Calculated properties

## tetragonal CoMo4Ta5 (P4/mmm)
r2SCAN results
formation energy: -0.18 eV/atom

## tetragonal ordered CdSe0.5S0.5 (I-42d)
r2SCAN results
formation energy: -0.79 eV/atom

## monoclinic Zn2Sr2As3 (C2/m)
r2SCAN+rVV10 results
formation energy: -0.96 eV/atom

## rhombohedral TiCu6Y18Si5S42 (R3)
HSEsol results
formation energy: -1.79 eV/atom